Computed values

a single Zn adatom at a B step (with a triangular microfacet) of Ti(0001) by PBEsol (remark: the same calculation in r2SCAN+rVV10 missed its lab check on barriers; the program warned about an electronic state) -> E_hop for descent over the step (from the upper edge) 0.756 eV, Schwoebel barrier for hopping over the step edge (descent saddle less terrace saddle) 0.666 eV